Calculated properties

With rev-vdW-DF2 with HSE06 band edges, we obtain for gallium-site phosphorus (P_Ga) in GaAlSb2 (P-4m2) (an ordered alloy, with the pure elements as reservoirs) (remark: not checked against measurements) a formation energy with Fermi level in mid gap of 1.80 eV and a most stable charge with Fermi level in mid gap of 0.00 e.
With TASK on r2SCAN geometries, we obtain for InAlP2 (P-4m2) with Mg on 6.25% of the Al sites (6.8×10²⁰ cm⁻³) (ordered alloy, periodic array of neutral dopants, at the undoped r2SCAN lattice, no spin-orbit coupling) (remark: not checked against measurements) a Fermi level below the valence band edge (undoped host with as many holes in rigid bands) of 0.220 eV and a density of states at the Fermi level (undoped host with as many holes in rigid bands) of 6.5e+21 per eV per cm³.